{"formula": "ordered SnS₀.₅Se₀.₅", "case": "two-dimensional crystal, cell parameters taken from Ge₂SSe", "xc": "PBEsol", "⟨d_NN⟩ [angstrom]": 2.652, "thickness t measured between outermost atomic centres [angstrom]": 3.306, "avg. 1NN shell distance (Sn site) [angstrom]": 2.775}
{"formula": "FeCoMn2", "sg": "F-43m", "case": "+2% biaxial strain in the (111) plane, other dimensions held", "xc": "PBE", "⟨d_NN⟩ [angstrom]": 2.452, "shortest Mn nearest-neighbour distance [angstrom]": 2.450, "d_max from Mn to its first coordination shell [angstrom]": 2.502}
{"formula": "tetragonal Ba₂RuO₄", "sg": "I4/mmm, tetragonal", "case": "cell parameters taken from Sr₂RuO₄", "xc": "PBE", "⟨d_NN⟩ [angstrom]": 2.132, "mean bond length between the Ba site and its 9 nearest neighbours [angstrom]": 2.710}
{"formula": "HfVTi2O8", "sg": "P422", "case": "on the lattice of HfZrTi2O8", "xc": "PBE", "⟨d_NN⟩ [angstrom]": 1.948, "mean bond length between the V site and its 8 nearest neighbours [angstrom]": 2.166}
{"formula": "monoclinic In₄Al₂As₃Sb₃", "sg": "Cm, monoclinic", "case": "cell parameters taken from In₄Al₂P₃Sb₃", "xc": "r²SCAN", "⟨d_NN⟩ [angstrom]": 2.584, "mean bond length between the As site and its 4 nearest neighbours [angstrom]": 2.558}
{"formula": "trigonal InGaSbCl", "sg": "P3m1, trigonal", "case": "cell parameters taken from InGaSbBr", "xc": "rev-vdW-DF2", "⟨d_NN⟩ [angstrom]": 2.740, "mean bond length between the Cl site and its 3 nearest neighbours [angstrom]": 2.737}
{"formula": "monoclinic CuIn₂Al₃O₈", "sg": "Cm, monoclinic", "case": "+1.6% equibiaxial strain in (001), other strain components zero", "xc": "PBE", "⟨d_NN⟩ [angstrom]": 1.921, "shortest In nearest-neighbour distance [angstrom]": 2.152, "d_max from In to its first coordination shell [angstrom]": 2.357}
{"formula": "tetragonal Ba₂ZrTe₄", "sg": "I4/mmm, tetragonal", "case": "-2.4% equibiaxial strain in (001), other strain components zero", "xc": "PBEsol", "⟨d_NN⟩ [angstrom]": 2.930, "shortest Zr nearest-neighbour distance [angstrom]": 2.686, "d_max from Zr to its first coordination shell [angstrom]": 2.910}